LDA run on P₂S₃ (space group P2₁/c, no. 14) finished: heat of formation = -0.26 eV atom⁻¹; vs experiment: P2S3 (phase not stated): formation enthalpy = -19.2 kcal/mol (relative to white phosphorus)
r²SCAN run on Pb₂Zn₃S₂Se₃ (space group R3m, no. 160) finished: wavenumber of the lowest-lying optical phonon at the Brillouin zone centre (negative if imaginary) = -27.30 cm-1
vdW-DF2 run on YIrH₆ (space group R3̄m, no. 166) finished: volume per atom = 9.0 Å^3/atom
GGA-PBEsol run on BaLiIn₃ (space group I4̄m2, no. 119) finished: volume per atom = 27.9 Å^3/atom